## Hg3SeTe2 (#20)
Stillinger-Weber (force field) results
energy per atom referenced to the I-4m2 atomic arrangement: -2.173 meV per atom

## GeSc2Te4 (#69)
PBE0 results
remark: doubtful: it includes the strain energy of another functional's geometry
energy per atom referenced to the I-4m2 atomic arrangement: 37.44 meV per atom